Simulation summary

| crystal | case | method | E_surf with the bulk solid and H2 molecules as reference states [J/m2] |
|---|---|---|---|
| zinc-blende SiGe | (110)-oriented surface, film thickness: 11.8 Å, termination: H | DFT (LDA) | 0.184 |